Calculations on Sr2ZnPdO5 in No. 36 with DFT (r2SCAN) yield a hole mass along the a-axis of 1.8 m₀, a c-axis hole mass m_h,c of 2.8 m₀ and a hole effective mass along [010] of 3.0 m₀.

With r2SCAN+rVV10, we obtain for Na2Cd3Br8 in No. 12 a m_h* (10° from c*) of 1.6 m₀, a hole effective mass along [010] of 3.0 m₀ and a hole band mass in a direction inclined at 10° to [100] of 8.0 m₀.

Calculations on LiSnSbS4 in No. 74 with DFT (r2SCAN) yield a c-axis hole mass m_h,c of 0.54 m₀, a hole effective mass along [010] of 1.8 m₀ and a hole mass along the a-axis of 2.2 m₀.

With r2SCAN+rVV10, we obtain for C10H4Br2N4S4 in No. 14 a hole effective mass along [010] of 0.79 m₀, a m* of holes at 11° from the normal to (100) of 1.1 m₀ and a hole band mass in a direction inclined at 11° to [001] of 48 m₀.

Calculations on BaAg2Hg2O4 in No. 125 with DFT (r2SCAN) yield a valence-band hole effective mass within the ab plane of 2.5 m₀ and a c-axis hole mass m_h,c of 0.91 m₀.

With r2SCAN+rVV10, we obtain for Tl3BiNp2S6 in No. 12 a hole band mass in a direction inclined at 3° to [100] of 2.3 m₀.

Calculations on NiPSe3 in C2/m with r2SCAN+rVV10 yield a m* of holes at 36° from the normal to (100) of 1.1 m₀, a hole effective mass along [010] of 1.2 m₀ and a hole band mass in a direction inclined at 36° to [001] of 4.2 m₀.

With r2SCAN+rVV10, we obtain for Rb2SnCl4F2 in No. 12 a hole effective mass along [010] of 0.75 m₀, a hole band mass in a direction inclined at 3° to [100] of 8.4 m₀ and a m_h* (3° from c*) of 30 m₀.

Calculations on KMgSbTe3 in P21/m with r2SCAN+rVV10 yield a hole effective mass along [010] of 0.26 m₀, a m* of holes at 7° from the normal to (100) of 1.5 m₀ and a hole band mass in a direction inclined at 7° to [001] of 7.0 m₀.

With r2SCAN+rVV10, we obtain for Co(CH4N2S)2(SCN)2 in P-1 a hole band mass in a direction inclined at 9° to [100] of 2.5 m₀, a m_h* (11° from c*) of 6.0 m₀ and a hole effective mass m_h* at 12° from the b* axis of 25 m₀.

With r2SCAN+rVV10, we obtain for TbTmS2Br2 in No. 25 a hole effective mass along [010] of 0.24 m₀, a hole mass along the a-axis of 1.0 m₀ and a c-axis hole mass m_h,c of 16 m₀.

Calculations on TlAgICl in No. 156 with r2SCAN+rVV10 yield a valence-band hole effective mass within the ab plane of 1.2 m₀ and a c-axis hole mass m_h,c of 2.8 m₀.